VAl (P-6m2), +4.5% biaxial strain in the (0001) plane by GGA-PBEsol -> calculated band gap Eg 0.00 eV